| crystal | case | method | remark | result |
|---|---|---|---|---|
| the aqueous oxidation of the Si-Si bond of SiF3-SiH2BH3⁻ (a cluster model of boron-doped silicon) by HO2⁻ | 3 further explicit waters, etchant at 1 mol/L, multistep oxidation | DLPNO-CCSD(T)/CBS//B3LYP-D4 plus ωB97M-V/SMD solvation | this method missed its lab check; continuum solvation is poor at so high a charge | Gibbs energy barrier at 25 °C (largest rise from the reactants or any minimum reached first) 28.6 kJ/mol; log10 of the Eyring rate per bond in s⁻¹ (25 °C, 1 mol/L of etchant) 7.8 |
| the aqueous cleavage of the Zr-N bond of ZrF3-NH2 (a cluster model of the oxidised surface of a nitride of Zr) by acid hydrolysis with H3O⁺ | 3 further explicit waters, etchant at 1 mol/L, hydrolysis | r2SCAN-D4/SMD//B3LYP-D4 | this method missed its lab check; the metal has fewer neighbors than in many solids, so may react far more easily than its film; the metal may hold too few waters; ωB97M-V's barriers on metals are below measured ones | Gibbs energy barrier at 25 °C (largest rise from the reactants or any minimum reached first) 46.0 kJ/mol; log10 of the Eyring rate per bond in s⁻¹ (25 °C, 1 mol/L of etchant) 4.7 |
| aqueous cleavage of the Si-O bond of Si(CH=CH2)(CH3)2-OSiH3 (a cluster model of a silylated oxide or low-k film) by water | neat H₂O, 3 added explicit H₂O, associative route other than the lowest-lying one located | ωB97M-V/C-PCM//B3LYP-D4 | this method missed its lab check | Gibbs energy barrier at 25 °C (largest rise from the reactants or any minimum reached first) 156.3 kJ/mol |
| aqueous cleavage of the Si-C bond of SiH-CH2 at a corner of the cage Si4(CH2)6, whose other corners bear H (a cluster model of SiC) by HF | with 3 extra water molecules treated explicitly, 1 mol L⁻¹ etchant, direct pathway involving no adduct | PBE0-D3(BJ)/SMD//B3LYP-D4 | this method missed its lab check | Gibbs energy barrier at 25 °C (largest rise from the reactants or any minimum reached first) 194.1 kJ/mol; log10 of the Eyring rate per bond in s⁻¹ (25 °C, 1 mol/L of etchant) -21.2 |